Relaxed structures from a DFT study of an O vacancy near the interface of amorphous Al2O3 on ZnO(11-20)

They can include metastable forms and reference structures, such as a clean host or a free molecule. Learned potentials proposed many of the starting structures, and made any amorphous part.

A periodic cell (Al100O277Zn128, charge +2), relaxed in HSE06:
505
Lattice="11.2082 10.4233 0 -11.2082 10.4233 0 0 0 24.4161" pbc="T T T"
Zn -3.709 13.001 0.229
Zn 7.546 13.095 0.334
O -3.541 15.201 0.31
O -7.28 7.148 0.501
O -3.622 10.062 0.518
O 3.943 7.175 0.561
O 7.619 10.114 0.583
Zn -1.634 10.363 0.552
Zn 9.594 10.497 0.605
O -1.356 12.277 0.593
Zn 3.85 15.575 0.618
O -1.628 2.053 0.745
O -3.6 4.603 0.673
Zn 3.931 5.165 0.671
O -1.709 7.321 0.747
O 1.903 15.082 0.745
Zn 1.929 18.261 0.664
Zn 1.895 2.599 0.827
Zn -3.567 7.97 0.801
Zn 2.014 7.961 0.813
O -9.214 9.74 0.81
O 2.008 9.85 0.815
O 3.828 12.509 0.84
Zn 1.924 13.054 0.827
O -1.701 17.705 0.849
O 2.018 4.633 0.888
Zn 7.698 8.042 0.868
Zn -7.475 10.434 0.891
Zn 3.76 10.511 0.945
O -7.421 12.452 0.853
Zn -1.887 5.329 1.017
Zn -1.784 15.697 0.958
O -4.414 12.553 2.1
Zn -4.439 15.648 2.057
Zn -4.535 5.206 2.232
Zn -6.37 7.81 2.237
Zn -4.462 10.567 2.241
O 6.729 12.528 2.238
O 4.886 4.644 2.283
O -4.499 7.216 2.32
O 6.735 7.208 2.324
Zn 4.877 7.824 2.285
O -6.304 9.809 2.302
O -0.825 9.81 2.291
O 4.901 9.811 2.341
O 10.378 9.862 2.324
Zn -10.148 10.415 2.337
Zn 6.742 10.581 2.313
Zn -0.783 12.994 2.301
O 4.765 15.088 2.282
O 1.05 1.992 2.435
O 1.127 7.21 2.433
Zn -0.723 7.859 2.403
Zn 1.041 10.438 2.364
O 1.104 12.419 2.427
Zn -6.294 13.094 2.366
Zn 4.888 13.121 2.413
O -0.769 14.99 2.416
O 1.124 17.638 2.392
Zn -0.707 18.329 2.441
Zn -0.814 2.644 2.451
O -0.786 4.628 2.506
Zn 1.074 15.686 2.451
Zn 1.063 5.255 2.559
Zn -3.548 13.073 3.822
O -3.581 15.051 3.792
O -3.616 4.633 3.926
Zn 3.955 5.228 3.936
O -7.275 7.23 3.894
O 3.934 7.207 3.899
O -3.59 9.834 3.852
O 7.628 9.806 3.892
Zn -7.274 10.41 3.938
Zn -1.713 10.426 3.939
O -7.249 12.401 3.928
O -1.702 12.406 3.932
Zn 7.619 13.082 3.899
O -1.739 1.992 4.023
Zn 2.079 2.584 4.008
O 2.098 4.568 4.046
O -1.717 7.222 3.978
Zn -3.594 7.844 3.952
Zn 2.07 7.849 4.033
Zn 7.644 7.821 3.962
O -9.154 9.828 3.97
O 2.04 9.818 3.983
Zn 3.915 10.422 3.965
Zn 9.491 10.441 3.978
O 3.927 12.406 3.963
Zn 2.059 13.032 4.024
O 2.048 15.013 4.001
Zn -1.716 15.643 4.023
Zn 3.901 15.675 3.953
O -1.69 17.623 3.989
Zn 2.064 18.278 3.99
Zn -1.758 5.243 4.094
O -6.344 9.791 5.549
Zn -4.477 10.425 5.517
Zn 6.716 10.416 5.535
O -4.457 12.411 5.468
O 6.712 12.396 5.532
Zn -4.474 15.61 5.473
O 1.121 1.968 5.611
Zn -0.748 2.596 5.609
O -0.747 4.575 5.638
O 4.863 4.574 5.554
Zn -4.517 5.219 5.56
O -4.496 7.199 5.579
O 1.112 7.175 5.618
O 6.72 7.166 5.562
Zn -6.363 7.815 5.557
Zn -0.758 7.812 5.598
Zn 4.856 7.796 5.556
O -0.774 9.791 5.56
O 4.852 9.774 5.558
O 10.455 9.781 5.568
Zn -10.094 10.411 5.59
Zn 1.096 10.416 5.598
O 1.107 12.394 5.619
Zn -6.33 13.017 5.562
Zn -0.764 13.005 5.563
Zn 4.851 13.029 5.586
O -0.762 14.987 5.601
O 4.825 15.012 5.564
Zn 1.105 15.622 5.624
O 1.13 17.603 5.601
Zn -0.743 18.226 5.607
Zn 1.124 5.194 5.651
O -3.557 4.552 7.149
O 7.658 9.748 7.131
O -3.554 9.769 7.132
Zn -3.539 12.985 7.126
Zn 7.661 12.993 7.149
O -3.558 14.966 7.105
O -1.685 1.93 7.206
Zn 2.077 2.573 7.218
Zn 3.932 5.176 7.188
O -7.278 7.167 7.187
O -1.691 7.156 7.208
O 3.918 7.156 7.168
Zn -3.558 7.792 7.206
Zn 2.051 7.785 7.243
Zn 7.659 7.77 7.184
O -9.145 9.76 7.189
O 2.033 9.764 7.203
Zn -7.278 10.388 7.174
Zn -1.685 10.382 7.215
Zn 3.9 10.392 7.162
Zn 9.523 10.373 7.203
O -7.26 12.372 7.171
O -1.672 12.362 7.194
O 3.912 12.374 7.184
Zn 2.043 12.998 7.241
O 2.039 14.978 7.233
Zn -1.687 15.577 7.24
Zn 3.901 15.61 7.197
O -1.682 17.56 7.203
Zn 2.057 18.205 7.232
O 2.065 4.549 7.251
Zn -1.688 5.176 7.259
Zn 6.717 10.357 8.75
Zn -4.484 15.568 8.733
O 1.15 1.926 8.841
Zn -0.726 2.53 8.799
O 4.849 4.541 8.819
Zn -4.496 5.163 8.758
O -4.477 7.139 8.847
O 6.724 7.124 8.809
Zn -6.347 7.769 8.818
Zn -0.737 7.763 8.815
Zn 4.858 7.768 8.787
O -6.336 9.744 8.779
O -0.763 9.738 8.842
O 4.847 9.744 8.758
Zn -10.081 10.365 8.808
Zn -4.461 10.358 8.778
Zn 1.096 10.382 8.823
O -4.442 12.342 8.769
O 6.733 12.34 8.772
Zn -0.745 12.945 8.827
Zn -6.303 12.985 8.78
Zn 4.872 12.985 8.785
O 4.842 14.967 8.813
Zn -0.729 18.16 8.809
O -0.73 20.139 8.803
O -0.736 4.506 8.851
Zn 1.129 5.149 8.879
O 1.13 7.131 8.871
O 1.138 12.364 8.877
O -0.761 14.927 8.856
Zn 1.106 15.551 8.87
O 1.142 17.539 8.865
O -3.54 4.493 10.323
O 7.674 9.677 10.317
Zn 3.874 10.379 10.34
O -3.555 14.911 10.322
O -1.659 1.821 10.401
Zn 2.14 2.564 10.411
O -1.65 7.078 10.418
O 3.945 7.13 10.413
Zn 7.681 7.708 10.41
O -9.128 9.692 10.381
O -3.521 9.678 10.357
O 2.023 9.726 10.409
Zn 9.545 10.248 10.45
Zn -7.276 10.367 10.385
O -7.209 12.356 10.401
O 3.965 12.365 10.406
Zn -3.494 12.931 10.385
Zn 7.695 12.939 10.361
Zn 3.905 15.55 10.432
O -1.659 17.492 10.405
O 2.052 4.542 10.509
Zn -1.667 5.09 10.488
Zn 3.929 5.15 10.453
O -7.247 7.109 10.458
Zn -3.517 7.713 10.461
Zn 2.08 7.761 10.469
Zn -1.645 10.262 10.543
O -1.635 12.258 10.458
Zn 2.09 12.959 10.504
O 2.033 14.955 10.5
Zn -1.682 15.493 10.516
Zn 2.089 18.147 10.463
Zn -0.611 2.369 11.924
O 4.885 9.764 11.908
O 1.267 1.787 12.049
Zn -4.401 5.067 12
O -6.293 9.711 11.973
Zn 6.775 10.239 11.995
O 6.776 12.264 12.041
Zn -0.612 12.786 12.046
Zn -4.409 15.512 12.001
O -0.67 4.322 12.065
Zn -0.737 7.624 12.073
Zn -6.342 7.716 12.106
Zn 4.843 7.764 12.051
Zn -9.987 10.218 12.082
Zn -4.399 10.211 12.052
O -4.427 12.236 12.058
Zn -6.313 12.932 12.075
Zn 4.854 12.893 12.081
O -0.714 14.763 12.12
O -6.313 14.949 12.117
O 4.897 14.922 12.094
Zn -0.769 17.992 12.079
O -0.67 20.02 12.08
Zn 1.167 5.11 12.244
O -4.484 7.044 12.244
O 6.701 7.093 12.166
O 1.22 7.16 12.245
O -0.7 9.604 12.203
Zn 1.183 10.253 12.154
O 1.277 12.231 12.175
Zn 1.125 15.48 12.222
O 1.193 17.547 12.249
O -3.196 4.102 13.124
O 8.054 9.312 13.127
O -3.24 14.519 13.137
O -2.075 16.876 13.146
O -1.974 6.48 13.166
O -3.153 9.234 13.175
O -8.581 9.398 13.239
O 2.635 9.415 13.219
O -7.511 12.01 13.343
O 2.497 4.155 13.396
O 3.753 6.793 13.402
O -1.932 11.912 13.443
O 9.293 11.908 13.415
O 3.684 12.053 13.423
Al 7.749 12.849 13.43
O 2.43 14.62 13.408
Al 2.15 2.397 13.544
Al 7.828 7.588 13.48
Al -7.083 10.309 13.537
Al 4.11 10.338 13.492
Al -3.464 12.84 13.453
O 3.726 17.184 13.477
Al -1.537 4.806 13.609
Al 4.012 5.042 13.646
Al -3.333 7.532 13.562
Al 2.286 7.761 13.598
Al 3.985 15.416 13.564
Al 2.249 18.158 13.586
Al 9.66 9.962 13.681
Al -1.611 15.216 13.689
Al 2.119 12.863 13.784
Al -1.635 9.93 13.889
O 0.239 5.511 14.335
O 0.674 2.829 14.389
O 5.485 9.953 14.432
O 0.492 13.319 14.384
O -0.101 0.259 14.531
O 0.067 15.952 14.465
O -5.754 9.972 14.558
O -0.15 10.674 14.64
O -1.283 18.779 14.56
Al -0.76 1.951 14.783
O -1.251 8.313 14.783
O 6.789 12.377 14.831
O -4.406 12.399 14.866
Al -0.861 12.353 14.884
O -6.25 14.636 14.876
O 4.782 14.642 14.91
O -1.646 3.661 15.005
Al -0.061 7.033 15.136
O 1.352 8.101 15.106
O -1.808 14.059 15.12
O 1.31 18.514 15.081
O 7.422 7.453 15.239
Al -0.168 17.527 15.154
Al 1.345 4.316 15.329
O -3.641 7.276 15.312
Al 6.734 10.634 15.355
Al -4.461 10.672 15.431
O -2.71 10.266 15.54
Al 1.085 14.752 15.452
Al -10.201 9.847 15.641
O 8.502 10.148 15.615
O 2.802 5.548 15.665
Al 0.935 9.825 15.734
O -8.794 10.793 15.798
O 2.36 10.772 15.762
O 2.361 13.432 15.856
Al 6.044 13.601 15.937
O 2.561 16.013 15.935
O 2.512 3.041 16.021
Al 8.803 8.276 15.992
Al -4.989 13.672 15.965
O -4.378 4.79 16.213
Al -2.216 7.861 16.238
Al 3.842 4.138 16.294
Al 3.641 14.561 16.33
O -4.328 15.324 16.296
Al -4.804 6.488 16.418
Al 6.339 6.578 16.391
O -6.113 7.696 16.395
O 4.944 7.671 16.362
O -1.073 1.825 16.538
O -0.922 6.682 16.632
O -1.161 12.161 16.627
O -1.183 17.38 16.59
Al -1.235 3.601 16.717
O 0.326 4.412 16.834
Al 3.095 11.886 16.895
Al -8.073 11.96 16.938
O 4.547 13.067 16.914
Al -1.56 13.86 16.881
Al 3.594 17.165 16.865
Al 3.431 6.706 17.003
O 6.276 10.408 17.026
O -6.446 13.105 16.967
O 0.075 14.762 16.955
O -0.218 20.03 17.019
Al -1.829 10.538 17.113
O -4.892 10.559 17.128
Al 9.523 10.676 17.056
O -0.183 9.682 17.246
O 7.144 13.1 17.345
O -3.724 13.254 17.357
O 4.476 5.323 17.549
O 4.539 15.775 17.47
Al 4.987 9.075 17.644
Al -6.267 9.158 17.607
O 1.714 6.779 17.735
O -2.594 8.74 17.695
O 8.758 8.728 17.768
Al -3.87 4.487 17.892
O -7.304 10.528 17.937
O 3.912 10.453 17.874
O 0.884 17.516 17.904
Al 0.148 5.921 17.962
O -4.029 6.467 18.031
Al -3.827 15.131 18.007
O -4.12 17.002 18.039
Al -0.652 18.535 17.961
O -2.1 4.358 18.067
O -7.757 7.934 18.12
Al 6.931 11.593 18.175
Al -4.178 11.765 18.242
Al -0.238 16.091 18.174
O -2.019 14.975 18.293
O 3.839 7.865 18.446
O 8.629 11.135 18.506
O 2.102 11.949 18.473
O -9.067 12.09 18.526
O -2.568 11.116 18.649
O 2.671 14.562 18.748
Al -3.706 8.001 18.867
Al 7.578 8.005 18.934
Al -0.136 9.04 18.924
Al 4.397 14.897 19.01
O 2.727 4.181 19.055
Al 4.465 4.47 19.107
O -5.209 8.963 19.118
O 6.152 9.081 19.123
Al 1.277 13.396 19.112
Al 1.999 18.217 19.074
Al 1.273 3.091 19.192
O -0.561 7.325 19.154
Al 2.316 7.6 19.17
Al 2.817 10.499 19.22
Al -8.486 10.563 19.244
O 6.14 14.527 19.201
O -0.409 2.401 19.343
O 1.6 9.2 19.347
O -0.417 12.831 19.306
O -4.976 14.55 19.268
O -1.158 17.4 19.254
O 0.267 4.759 19.356
O -9.721 9.377 19.482
O 0.356 15.125 19.588
Al -1.322 3.959 19.669
O 6.243 11.816 19.877
Al 9.52 11.762 19.895
O -4.952 11.873 19.913
Al -1.298 14.342 19.927
Al -1.545 11.705 20.064
O -2.676 2.787 20.225
O -0.826 10.005 20.27
O -2.628 13.152 20.296
Al -5.535 10.21 20.396
Al 5.709 10.186 20.445
Al 6.842 13.467 20.436
O 2.075 17.111 20.39
O 2.131 6.604 20.534
O -3.11 7.68 20.503
Al -1.456 6.903 20.645
O 7.913 7.625 20.604
Al -4.284 13.518 20.579
Al 2.15 15.266 20.559
O 3.917 10.232 20.66
O -7.311 10.267 20.668
O 4.046 15.194 20.715
Al 2.371 4.79 20.814
O -1.868 5.191 20.84
O 1.794 13.43 20.834
O 4.205 4.718 20.867
O 1.62 3.099 21.008
O 9.903 10.568 21.014
Al -1.69 17.269 20.953
O -1.802 15.497 21.203
O -4.492 4.28 21.742
O -0.216 18.252 21.725
O -0.23 7.442 21.818
O -4.597 9.596 21.78
O 6.592 9.639 21.866
O -4.387 14.78 21.854
Al -0.287 10.204 21.985
O -9.846 10.558 22.042
O 1.452 10.593 22.036
O -0.83 11.888 21.951
Al 5.139 15.476 22.039
Al -0.213 20.126 21.963
O -5.78 6.793 22.135
Al -4.129 7.731 22.097
Al 1.527 17.491 22.068
Al 5.263 5.064 22.194
Al 1.585 7.104 22.165
Al 7.064 7.796 22.195
Al 1.716 12.395 22.191
Al 1.647 1.903 22.252
Al -2.834 4.832 22.315
O 5.452 6.814 22.272
Al -8.089 10.054 22.309
O 1.731 15.7 22.278
Al 3.18 10.1 22.352
O 1.941 5.329 22.521
O -8.361 8.205 22.573
O 2.921 8.265 22.587
O -7.902 11.955 22.697
O 3.383 11.977 22.677
O -2.707 6.652 22.776
Al -2.755 15.113 22.803
O -2.509 17.329 22.775
O -2.365 3.263 22.911
O -2.694 13.355 23.035
O -1.041 9.359 23.349
Al -6.656 7.876 23.389
Al -1.012 13.013 23.42
Al -0.995 7.563 23.5
Al 4.576 7.927 23.467
O -6.713 9.73 23.531
Al -4.868 10.118 23.539
O 0.893 13.225 23.528
O 4.572 14.583 23.466
O 0.711 2.436 23.624
O 4.536 9.797 23.605
Al 6.379 10.185 23.615
O -5.157 11.912 23.611
O -6.577 14.542 23.562
Al -0.993 18.041 23.633
O -0.897 19.818 23.587
O 6.158 12.01 23.656
Al -6.683 12.764 23.671
Al 4.58 12.811 23.664
O -0.903 14.971 23.714
Al 0.851 15.304 23.721
Al -0.947 3.015 23.838
O -4.804 8.21 23.768
O 6.429 8.264 23.86
O 0.658 17.261 23.85
Al 1.047 5.259 23.992
O 0.79 7.048 23.965
O -0.583 4.729 24.073
